{"compound": "Hf3Ru4Ge (hafnium ruthenium germanide)", "space_group": "Pmmm, #47", "method": "r2SCAN", "reflectivity (450 nm) [%]": 49, "reflectivity (550 nm) [%]": 48, "reflectivity (633 nm) [%]": 49, "reflectivity (650 nm) [%]": 49}
{"compound": "BaAg3Ga intermetallic", "space_group": "Fmm2, #42", "method": "r2SCAN", "reflectivity (450 nm) [%]": 59, "reflectivity (550 nm) [%]": 62, "reflectivity (633 nm) [%]": 65, "reflectivity (650 nm) [%]": 66}
{"compound": "NdScSi (neodymium scandium silicide)", "space_group": "I4/mmm, #139", "method": "r2SCAN", "reflectivity (450 nm) [%]": 47, "reflectivity (550 nm) [%]": 47, "reflectivity (633 nm) [%]": 51, "reflectivity (650 nm) [%]": 51}
{"compound": "Sc3PtCu2 intermetallic", "space_group": "P-3m1, #164", "method": "r2SCAN", "reflectivity (450 nm) [%]": 25, "reflectivity (550 nm) [%]": 38, "reflectivity (633 nm) [%]": 52, "reflectivity (650 nm) [%]": 55}